Computed values

According to PBEsol + dilute-defect thermodynamics, Ru2Si (space group Pnma, No. 62) (off-stoichiometric, +0.2 at.% Si) (remark: the same calculation in r2SCAN missed its lab check on diffusion in compounds; a lower path may exist) has an effective activation energy at 300 °C of diffusion by the Ru antisite-vacancy pair, formation plus migration (along a) of 8.90 eV, an effective activation energy at 300 °C of diffusion by the Si antisite-vacancy pair, formation plus migration (along a) of 2.69 eV, an effective activation energy at 300 °C of diffusion by the divacancy, formation plus migration (along a) of 6.17 eV, an effective activation energy at 300 °C of diffusion by the Ru interstitial, formation plus migration (along a) of 5.41 eV and an effective activation energy at 300 °C of diffusion by the Si interstitial, formation plus migration (along a) of 3.42 eV.